Si: silicon with 4 C added, structure 65c8a6
functional: PBEsol
energy relative to the starting structure: -6.32 eV

HfO2: monoclinic HfO2 with 1 Si and 2 H added, and 1 Hf and 1 O removed, in charge state −2, structure 0ffe1c
functional: PBEsol
energy relative to the starting structure: -2.03 eV